interstitial oxygen in amorphous indium zinc oxide (In:Zn = 1:2), at a site where it rests at charge 0 as a peroxide ion, with O bonded to Zn at 1.97 Å, In at 2.09 Å, and O bonded to Zn at 2.06 Å, Zn at 2.12 Å, Zn at 2.18 Å by HSE06 (relaxed in HSE06) (remark: a learned potential made the glass; not checked against measurements, and a related check on crystals missed; one site in one model; a lower form of another sort isn't counted) -> (−/0) CTL below the CBM 0.14 eV, (2−/−) CTL below the CBM 0.74 eV, (−/0) CTL above the VBM 1.96 eV, (2−/−) CTL above the VBM 1.35 eV
N_O in amorphous In-Ga oxide (In:Ga = 1:2), in place of an O atom that had two Ga neighbors at 1.94 and 1.97 Å and one In neighbor at 2.19 Å by hybrid DFT (HSE06) (remark: a learned potential made the glass; not checked against measurements, and a related check on crystals missed; a single hole may be bound too weakly; one site in one model) -> (0/+) CTL below the CBM 1.18 eV, (−/0) CTL below the CBM 0.78 eV, (0/+) CTL above the VBM 1.78 eV, (−/0) CTL above the VBM 2.18 eV
N_O in amorphous In-Ga-Zn-O (In:Ga:Zn = 2:1:1), 4-fold O site, pre-defect distances 1.99/2.02 Å to Zn and 2.15/2.17 Å to In by HSE06 (relaxed in HSE06) (remark: a learned potential made the glass; not checked against measurements, and a related check on crystals missed; one site in one model) -> (0/+) CTL below the CBM 1.46 eV, (−/0) CTL below the CBM 0.99 eV, (−/+) CTL above the VBM 1.17 eV, (0/+) CTL above the VBM 0.93 eV, (−/0) CTL above the VBM 1.40 eV
N_O in amorphous In-Ga-Zn-O (In:Ga:Zn = 5:1:3), site-averaged by hybrid DFT (HSE06) (remark: a learned potential made the glass; not checked against measurements, and a related check on crystals missed; a single hole may be bound too weakly) -> (0/+) CTL below the CBM 0.52 eV, (−/0) CTL below the CBM 0.55 eV, (0/+) CTL above the VBM 1.58 eV, (−/0) CTL above the VBM 1.56 eV